[GGA-PBE] ordered Sc0.875In0.125N [C2/m], +2.25% uniaxial strain along [010], other dimensions held: calculated band gap = 0.46 eV
[GGA-PBEsol] Pb2GeSiO8 [Cmm2], on the lattice of Sn2GeSiO8: calculated band gap = 0.43 eV